First-principles data

## amorphous SiO2 with 4.1 OH per nm², band of the C-C stretch of CH3 bonded to C (mixed with the wag of CH2 bonded to C and Si; one mode per cell) at the reacting site after the step O-H* + Si(nPr)(OMe)3 → O-Si(nPr)(OMe)2* + MeOH, 1.5 nm² cell
DFT-PBEsol results
remark: such values missed their lab check in r2SCAN+rVV10; one small patch, and a learned potential made the glass; the product may have lower forms
harmonic wavenumber: 1032 cm-1

## gaseous SbF2, name: antimony difluoride
ωB97X-D3(BJ) results
harmonic vibrational frequency of mode 1 of 3 (ascending order): 206 cm-1
harmonic vibrational frequency of mode 2 of 3 (ascending order): 625 cm-1
harmonic vibrational frequency of mode 3 of 3 (ascending order): 646 cm-1